{"formula": "Cl-doped 2H-MoSe₂ (P63/mmc) with 2.08% of Se sites substituted (6.7×10²⁰ cm⁻³)", "case": "bulk layered crystal, periodic neutral dopants, undoped r2SCAN+rVV10 lattice, site symmetry 3m, no SOC", "xc": "r2SCAN on r2SCAN+rVV10 geometries", "remark": "not checked against measurements; another form is close in energy, and other methods may prefer it; the sampled k-points may miss some valleys", "Fermi level above the conduction band edge (undoped host with as many electrons in jellium) [eV]": 0.133}
{"formula": "pristine Cu₂O (111) facet", "case": "O atom (bonded to H and C) of intact adsorbed HCOOH, θ = 0.81 nm⁻²", "xc": "r2SCAN ΔSCF on r2SCAN+rVV10 geometries", "remark": "its lab check passed, but had no case like this; another termination may be more stable; the surface is metastable, as it has a lower form; partly dissociated, with a bond stretched by over 18%; includes a rearrangement of the slab; less sure, as electrons probably drifted into a level that the hole pulls down", "core-level O 1s binding energy (from the vacuum level of the adsorbate-free surface, calibrated to one measured line) [eV]": 537.91, "core-level O 1s binding-energy shift (relative to the substrate's own line) [eV]": 2.17, "final-state (screening) part of the O 1s shift (relative to the substrate's own line) [eV]": 1.97}